ZnPt2Ge2 (P-3m1), external pressure of 8 GPa | r²SCAN | change in volume -4.949 %
C22H14N2 (P2_1/c), external pressure of 3 GPa | LDA | computed band gap 1.79 eV